Simulation summary

Crystal	Symmetry	Case	Method	Remark	Result
the reaction Nb(CH3O)5(g) + 8 SiH2I2(g) → NbSi2(s) + 5 SiI3OCH3(g) + SiH3I(g) + 13/2 H2(g)	-	-	ωB97M(2) with measured sublimation enthalpies and rev-vdW-DF2's formation energy of the solid	the same calculation in ωB97M-V missed its lab check	ΔH(298 K) of reaction -4.23 eV
polar orthorhombic (Pca21) ZrO2 with C on 6.25% of the cation sites	-	stress-free, one quasi-random Zr30C2O64 cell, uniform polarization reversal with oxygen crossing the cation planes, through Pbcm	r2SCAN meta-GGA	the same calculation in r2SCAN+rVV10 missed its lab check; real films switch at far lower fields	intrinsic switching field from the maximum slope of the energy path, forward 50.5 MV/cm; intrinsic switching field from the maximum slope of the energy path, backward 33.6 MV/cm
Si–O cleavage reaction Si(OH)3–OSn(OH)3 + F⁻ in water (tin silicate cluster model)	-	3 extra explicit H2O, [etchant] = 1 M, associative pathway	ωB97M-V/SMD//B3LYP-D4	this method missed its lab check; the change with temperature is unreliable; the metal has fewer neighbors than in many solids, so may react far more easily than its film; the metal may hold too few waters; forms with a further bridge, which can be much lower, were left out	ΔG‡ at 80 °C (maximum rise in G from the reactants or any prior minimum) 62.8 kJ/mol; log10 of the per-bond transition state theory rate in s⁻¹ at 80 °C in 1 M etchant 3.6
a-InGaZnO (In:Ga:Zn = 1:3:6)	-	Ga atom (bonded to 4 O; 3.73 Å from the defect) at interstitial H (charge -1; as a hydroxyl; nearest metals Zn at 2.5 Å, Ga at 2.5 Å, In at 2.6 Å, Zn at 2.6 Å and Zn at 2.9 Å)	r2SCAN meta-GGA	such values missed their lab check; a learned potential made the glass; metals trap two of the electrons, and in HSE06 such forms are almost never as stable as charge +1; includes a lasting rearrangement of the glass	C_Q (e²qQ/h) of ⁷¹Ga -15.2 MHz; quadrupolar asymmetry parameter ηQ 0.69
reaction Ru(Me-amd)(CO)2* → Ru(CO)2* + Me-amd* on Al-terminated RuAl(100)	-	Me-amd: N,N'-dimethylacetamidinate	harmonic transition-state theory on RPBE//rev-vdW-DF2	no saddle, as the path falls straight to the products	log10 of the forward rate constant in s⁻¹ at 200 °C 13.0; log10 of the forward rate constant in s⁻¹ at 300 °C 13.1; log10 of the forward rate constant in s⁻¹ at 400 °C 13.1; log10 of the backward rate constant in site⁻¹ s⁻¹ at 300 °C and unit coverages -1.9
a-InGaZnO (In:Ga:Zn = 5:1:3)	-	In atom (bonded to 5 O; 2.89 Å from the defect) at interstitial H (charge +1; as a hydroxyl; nearest metals Zn at 2.3 Å, In at 2.6 Å, In at 2.7 Å, In at 2.8 Å and In at 2.9 Å)	LAK on r2SCAN geometries	such values missed their lab check, which had only other elements; a learned potential made the glass	nuclear quadrupole interaction constant C_Q(¹¹⁵In) -189 MHz
isolated system of one neutral chlorine atom and one neutral argon atom	-	lowest electronic state found, relative to the separated-atom limit	scalar-relativistic r2SCAN	not checked against measurements	energy relative to the separated atoms at R = 0.45 Å 984.0 eV; energy relative to the separated atoms at R = 0.5 Å 742.0 eV; energy relative to the separated atoms at R = 0.6 Å 455.1 eV; energy relative to the separated atoms at R = 0.7 Å 300.4 eV; energy relative to the separated atoms at R = 0.8 Å 203.3 eV; energy relative to the separated atoms at R = 0.9 Å 133.4 eV
tetragonal intermetallic LaCu2Sn2	P4/nmm, #129	r2SCAN-optimized geometry	PBEsol + Boltzmann transport with a constant relaxation time	the same calculation in r2SCAN missed its lab check on Hall coefficients for a constant mean free path	weak-field ordinary Hall coefficient at 295 K with the magnetic field along the a axis 3.06 ×10⁻¹⁰ m³/C; ordinary Hall resistivity per unit field ρH/B at 295 K for weak B along c (negative for electron-like conduction) 2.04 ×10⁻¹⁰ m³/C; ordinary ⟨RH⟩ (295 K, B → 0, orientation average) 2.72 ×10⁻¹⁰ m³/C